Simulation summary

r2SCAN+rVV10//rev-vdW-DF2 gives the reaction H2O2* → 2 OH* on Rh(111) precovered with 6.0 CH3C per nm² (1.01 nm² cell) (remark: the same calculation in rev-vdW-DF2 missed its lab check on clean surfaces' barriers; the slab's lower magnetic state isn't used) an E_a from the adsorbed reactant of 0.19 eV and an E_a,rev (from separately adsorbed products) of 2.88 eV. RPBE//rev-vdW-DF2 gives the reaction SiOCH(CH2N(CH3)2)(CH3)* → dmap* + Si* on Ni(111) (dmap: 1-dimethylamino-2-propoxide) an E_a from the adsorbed reactant of 1.45 eV. RPBE//rev-vdW-DF2 predicts that the reaction AlH(CH3)2Cl* → AlH(CH3)Cl* + CH3* on Al-terminated γ-TiAl(110) (remark: a bond is so stretched that an adsorbate may be little more than its pieces; a lower path, on which other bonds change too, may exist; further bonds break past the saddle) has an E_a from the adsorbed reactant of 0.30 eV. r2SCAN+rVV10//rev-vdW-DF2 predicts that AlClF₂_ads → AlF₂_ads + Cl_ads on aluminum-terminated Al₃Ti(110) (remark: the same calculation in rev-vdW-DF2 missed its lab check) has an E_a from the adsorbed reactant of 0.51 eV and a transition-state energy relative to the gas-phase reactant of -1.90 eV.